{"compound": "ZnO", "space_group": "F-43m", "method": "GGA-PBEsol", "energy relative to the wurtzite structure [meV/atom]": 6.82}
{"compound": "ZnTe", "space_group": "R3m", "method": "r2SCAN meta-GGA", "energy relative to the wurtzite structure [meV/atom]": -5.32}
{"compound": "CdS (cadmium sulfide)", "space_group": "No. 194", "method": "PBE+D3(BJ)", "energy relative to the wurtzite structure [meV/atom]": 104.1}
{"compound": "BeO (beryllium oxide)", "space_group": "No. 136", "method": "GGA-PBE", "remark": "doubtful: it includes the strain energy of another functional's geometry", "energy relative to the wurtzite structure [meV/atom]": 11.14}
{"compound": "zinc-blende CdSe", "space_group": "F-43m", "method": "revTPSS", "energy relative to the wurtzite structure [meV/atom]": 1.93}